Calculated properties

Q: What does r2SCAN+rVV10 give for a 6-atom Re cluster on monolayer MoS2 (lowest form found, unreacted with the surface) (remark: this method missed its lab check)?
A: The energy per atom relative to the bulk metal is 3.14 eV and the per-atom atomization energy of the supported cluster, to free atoms and the bare surface is 4.82 eV.

Q: What does r2SCAN+rVV10 give for the Pd_2 cluster on a 1T-PtSe2 monolayer (lowest-energy structure found, unreacted with the surface) (remark: this method missed its lab check; rests on an intact structure that is metastable against reacting with the surface; this method wrongly makes the bulk metal magnetic)?
A: The energy per atom relative to the bulk metal is 1.62 eV.